Calculated properties

GGA-PBE run on Si2N2O (Cmc21), Ga substituting for Si, 1 in 12 (remark: doubtful: the moment doesn't fit the electron count, so bands are partly filled on this k-mesh) finished: total spin magnetic moment of the cell = 0.851 μ_B, highest spin moment of any atom = 0.110 μ_B